Simulation summary

(111) surface of iridium with 25% of its fcc hollows occupied by oxygen in a 2×2 superstructure, Ru atom (in C10H9Ru; bonded to 10 C) of the adsorbed product of the step RuCp2 → C10H9Ru* + H* (RuCp2 dissociates at a C-H bond of a ring), coverage = 0.98/nm2 by r²SCAN ΔSCF on r²SCAN+rVV10 geometries (remark: its lab check passed, but had no case like this; its calibration, in a metal, may not carry over; the product may have lower forms; less sure for a transition metal in a compound) → Fermi-referenced Ru 3d5/2 XPS binding energy calibrated to a single measured peak 279.88 eV
the aqueous oxidation of the Si-H bond of Si(SiH3)3-H (a cluster model of silicon) by H2O2, 3 further explicit waters, etchant at 1 mol/L, multistep oxidation by r²SCAN-D4/SMD//B3LYP-D4 (remark: this method missed its lab check) → ΔG‡ at 25 °C (maximum rise in G from the reactants or any prior minimum) 112.8 kJ/mol, log₁₀(k_TST/s⁻¹) per bond (25 °C, [etchant] = 1 M) -7.0
gaseous Pt(dmamp)2, dmamp: 1-dimethylamino-2-methyl-2-propoxo by PBE0-D3(BJ) → d(Pt-O), centre to ligand 2.000 Å, d(Pt-N), centre to ligand 2.045 Å, IAO atomic charge at the Pt centre 0.68 e, Q_Bader of the central Pt 0.78 e
vapor-phase elimination of atomic I from ZnFI to give ZnF by r²SCAN-D4//ωB97X-D3(BJ) (remark: not checked against measurements) → BDE at 0 K 3.23 eV
amorphous In-Ga-Zn oxide (In:Ga:Zn = 1:2:1), In atom (with a share of the trapped electrons; neighbours O at 2.16, 2.23, 2.32 and 2.35 Å; nearest metal Ga at 2.79 Å; 4.42 Å from the defect) at interstitial H (charge -1; as a hydroxyl; nearest metals Zn at 2.5 Å, Zn at 2.5 Å, Zn at 2.5 Å, Ga at 3.2 Å and Ga at 3.2 Å) by DFT-r2SCAN (remark: not checked against measurements; a learned potential made the glass; metals trap two of the electrons, and in HSE06 such forms are almost never as stable as charge +1; includes a lasting rearrangement of the glass; without the cell's charged background, about 0.2 eV higher per unit of positive charge; with the core hole its sign may differ) → initial-state indium 1s core-electron binding energy minus its mean value in the film without defects 0.23 eV, In 1s binding energy shift in the initial-state approximation, relative to the same atom without the defect 0.29 eV
atomic nitrogen incorporated interstitially just below the Al-terminated (100) facet of RuAl, 4 N* per cell, areal density 5.6 nm⁻², weakest-binding one moved to its minimum-energy site in the first 2.15 Å under the surface, other N* staying adsorbed by rev-vdW-DF2 (remark: metastable, as a structure with another adatom moved lies lower) → largest atomic displacement in the host lattice caused by all the cell's nitrogen atoms together 0.70 Å, N-induced host strain energy (supercell total for all N atoms) 3.12 eV
bare NiAl (110) substrate, C atom (bonded to 3 H and C; one of 3 alike) of intact adsorbed GaEt3, coverage = 1.08/nm2 by RPBE ΔSCF on r²SCAN+rVV10 geometries (remark: its lab check passed, but had no case like this; at best metastable, as a reacted form is lower) → Fermi-referenced C 1s XPS binding energy calibrated to a single measured peak 284.31 eV
amorphous SiO2 film surface with an areal OH density of 4.1/nm², reaction O-[C4H12NSi]* + MoCl5 → O-MoCl4* + [C4H12NSi]Cl at a full inhibitor layer of bis(dimethylamino)dimethylsilane (bound by SiMe2(NMe2)2 + H* → SiC4H12N* + C2H7N; 2.1 per nm²), lateral cell area: 1.45 nm² by r²SCAN+rVV10 (remark: not checked against measurements; one patch of a glass that a learned potential made; the slab has a lower form) → saddle-point energy relative to the isolated reactants 1.50 eV, activation energy E_a referenced to the adsorbed state 2.50 eV, reaction energy to the adsorbed products, relative to the separated reactants 0.02 eV, E(separated products) − E(separated reactants) 0.43 eV
originally bare rutile-type TiO2(110) slab with 2.6 O nm⁻² removed and 2 F added in place of each, lateral cell area of 1.15 nm² by r²SCAN+rVV10 (remark: sensitive to the slab's thickness) → number of broken back bonds per cell 0.0
SiH adsorption on Ni-terminated δ-Ni2Si(100), axes ordered b < a < c by optB88-vdW//rev-vdW-DF2 (remark: the same calculation in rev-vdW-DF2 missed its lab check) → formation energy referenced to gas-phase SiH4 and H2 -0.76 eV
OH-covered a-InGaZnO4 with 6.9 OH nm⁻², reaction O-ZrCl3* + H2O → O-ZrCl2(OH)* + HCl (co-reactant's ligand exchange; following O-H* + ZrCl4 → O-ZrCl3* + HCl; the grafted Zr is bonded to one O and one OH of the surface), 1.16 nm² slab cell by r²SCAN+rVV10 (remark: one patch of a glass that a learned potential made; other bonds change too; the reference surface relaxed to a lower form) → d(H–Cl) at the TS (bond formed) 1.33 Å, d(Zr–O) at the TS (bond formed) 1.98 Å, transition-state interatomic distance of the O–H bond broken in the reaction 1.68 Å, transition-state interatomic distance of the Zr–Cl bond broken in the reaction 3.31 Å, lower-bound estimate of the transition structure's imaginary frequency 33 1/cm
gas-phase Mo(CO)(N2) fragmentation yielding Mo(N2) and CO by CCSD(T)//ωB97X-D3(BJ) (remark: not checked against measurements; a ground state's spin is unsure; a ligand is only loosely held, with no true bond) → BDE at 0 K 1.01 eV
zinc-blende cadmium(II) sulfide [F-43m], nitrogen atom occupying a sulfur lattice site by r²SCAN with HSE06 band edges (remark: this method missed its lab check) → (0/1-) CTL above the VBM 0.67 eV, (0/1-) CTL below the CBM 1.44 eV
gas-phase reaction GaCl2(OiPr) → GaHCl2 + Me2CO by ωB97M(2)//PBE0-D3(BJ) (remark: not checked against measurements) → reaction enthalpy at 298 K 95.8 kJ/mol
alpha-Al2O3 [R-3c], interstitial Ag by DD-RSH-CAM (remark: the guest may have taken a host atom's site) → d_NN(Ag–O) at q = +4 1.93 Å, d_NN(Ag–O) at q = +3 2.00 Å, d_NN(Ag–O) at q = +2 2.00 Å, d_NN(Ag–O) at q = +1 2.04 Å
3C-SiC (F-43m) with Te on 6.25% of the C sites (3.0×10²¹ cm⁻³), periodic array of neutral dopants, at the undoped r2SCAN lattice, no spin-orbit coupling by DFT-r2SCAN (remark: the same calculation in HSE06 missed its lab check; the mass is rough, as the band is strongly mixed) → electron Drude effective mass 0.460 m_0, Drude plasma frequency 4.26 eV
amorphous In-Ga-Zn-O (In:Ga:Zn = 1:4:1), Zn atom (neighbours O at 1.86, 1.93 and 2.20 Å; nearest metal Ga at 2.62 Å; 1.65 Å from the defect) with the most spin in its sphere at an O vacancy (charge +1; the missing O was bonded to 1 Ga and 2 Zn; nearest metals Zn at 1.6 Å, Ga at 2.0 Å, Zn at 2.2 Å, Ga at 3.2 Å and In at 3.6 Å) by LAK on r²SCAN geometries (remark: a learned potential made the glass; this form is never the stable one in HSE06) → local s spin magnetization inside the PAW sphere 0.079 electrons, α minus β p-electron population in the atom's PAW sphere 0.076 electrons, l = 2 spin population in the atom's PAW augmentation sphere 0.003 electrons
bare monoclinic HfO2(-111), ordered monolayer of the alcohol C18H38O (R-OH → RO* + H*, R = octadecyl, H* on a surface anion), 4.58 molecules per nm², 2 per cell by rev-vdW-DF2 (remark: not checked against measurements; protons moved, so the layer isn't quite the equation's product) → energy of reaction per attached molecule starting from the unfunctionalised substrate and the gas (negative if downhill) -2.78 eV, monolayer formation energy per unit area from the uncoated surface and the gas (negative if favourable) -12.7 eV/nm²
F_O defect in a-In-Ga-Zn-O with a cation ratio of In:Ga:Zn = 1:3:2, O site originally coordinated by two Ga (1.82, 1.83 Å) and one Zn (1.99 Å), Fermi level at the CBM, referenced to ½F2 and ½O2 by DFT-HSE06 (remark: a learned potential made the glass; not checked against measurements; one site in one model) → E_f (q = +1) 0.07 eV
Si(100)-(2×1):H with one H on each dimer atom, etch step (*Si)2(*SiH)SiF + F(g) → (*Si)2SiF2 + *SiH• (F• breaking the Si-Si dimer bond), lateral cell area of 1.18 nm² by HSE06-D3(BJ)//r²SCAN+rVV10 (remark: not checked against measurements) → energy of the product relative to the separated reactants -3.83 eV
gas-phase dissociation CuCp⁻ → Cu + Cp⁻ by ωB97M-V//ωB97X-D3(BJ) (remark: not checked against measurements; a structure keeps a stray imaginary mode) → dissociation energy at 0 K 1.32 eV
outward diffusion of N at the Al-terminated Al3Ta(110) surface, 1.4 N atoms/nm², from its most stable site up to 2.15 Å deep to that on the surface by RPBE on rescaled rev-vdW-DF2 geometries (remark: not checked against measurements; a lower route may have been missed) → zero-point-exclusive overall barrier height 0.77 eV
(111)-oriented CoSi2 with a bare surface ending in the atomic planes Si, Co, Si, Pt atom (bonded to 8 C) of intact adsorbed Pt(MeCp)Me3, coverage = 0.91/nm2 by PBEsol ΔSCF on r²SCAN+rVV10 geometries (remark: its lab check passed, but had no case like this; its calibration, in a metal, may not carry over; a charge-transfer final state, so the main line may lie higher; less sure for a transition metal in a compound) → Fermi-referenced Pt 4f7/2 XPS binding energy calibrated to a single measured peak 73.25 eV
gaseous ZrF2Cl, name: chlorodifluorozirconium by r²SCAN-D4//ωB97X-D3(BJ) (remark: not checked against measurements) → IE_ad 7.85 eV, electron affinity (vertical) 0.89 eV, adiabatic electron affinity (EA_a) 0.94 eV, vertical detachment energy (VDE) of the anion 1.00 eV